DFT results

crystal & space group & case & theory & remark & result & observed \\
\hline
AsP & - & sheet & HSE06@PBE & - & computed band gap 1.15 eV & - \\
MnCoSn2 & P2/m & - & r2SCAN meta-GGA & - & density of states within about 0.4 eV of the Fermi level 0.589 states/eV per atom; spin polarisation near the Fermi level -13.94 %; largest spin moment on one atom 3.321 μB & - \\
TiWCS & P-6m2 & - & PET-OMat-S (machine-learned potential) & - & lowest optical phonon at the zone centre (negative if imaginary) 61.88 cm⁻¹ & - \\
RuSi2 & I4/mmm & - & SevenNet-0 (machine-learned potential) & doubtful: it relaxed to a cell whose proportions differ from the given one's by over 8% & volume 12.9 Å³ per atom & - \\
MnSe & P6_3/mmc & +0.5% biaxial strain in the (10-10) plane & DFT (PBEsol) & - & computed band gap 0.00 eV & unstrained MnSe (NaCl type, Fm-3m): band gap 2.5 eV \\
SrAl2TiO6 & P4/mmm & - & MACE-MPA-0 (machine-learned potential) & - & volume 10.1 Å³ per atom & - \\
WC-type MoN & P-6m2 & - & DFT (PBEsol) & - & density 9.244 g/cm³; mean distance to the nearest neighbour 2.165 Å; lattice constant a 2.842 Å; lattice constant c 2.823 Å; mean distance from the Mo site to its 6 nearest neighbours 2.165 Å & a = 2.87, c = 2.81 Å (Bh); MoN (hexagonal): density 9.2 g/cm³ (298 K) \\
TiMo2SnSe8 & C2/m & - & GFN1-xTB (tight binding) & doubtful: it relaxed to a cell whose proportions differ from the given one's by over 8% & volume 21.3 Å³ per atom & - \\
ZnGa2SiO6 & P4/mmm & - & DFT (PBEsol) & - & volume 9.9 Å³ per atom & - \\
GdAg2Zn9 & P6_3/mmc & - & PBE+U & - & largest spin moment on one atom 6.960 μB & - \\
SnCS4 & C2/m & - & DFT (PBEsol) & - & mean distance from the S site to its first shell of neighbours 1.978 Å & - \\
w-BN & - & - & GW (G₀W₀@LDA) & - & computed band gap 7.03 eV & BN (hexagonal, P63/mmc): band gap 5.9 eV (direct) \\